DFT results

Within r²SCAN, NiCrVO5 (space group C2/c) is found to have a V/N of 11.6 Å3/atom.